At the r²SCAN+rVV10 level, a surface Mo atom (bonded to 10 Mo, and to As of the adsorbate; 0.1 Å above the adsorbate-free surface's top heavy atom) beside intact adsorbed AsH3 on clean Mo(110) (coverage 0.89 per nm²) (remark: at best metastable, as a reacted form is lower) shows a Mo-Mo bond length (min) of 2.72 Å, a max. Mo-Mo bond distance of 3.16 Å and a Mo–As bond length to the adsorbate of 2.59 Å.